First-principles data

Task: estimate the DFT (PBEsol) result for a foreign Cu atom on the (111) crystal face of Co [Fm-3m] (unreconstructed, with the B step (close-packed, with a triangular microfacet), on the vicinal (332) surface with terraces 11.3 Å wide, one Cu per 7.3 Å of step, with Cu as an adatom on the terrace, in an fcc hollow).
Answer: Cu magnetic moment 0.1 Bohr magnetons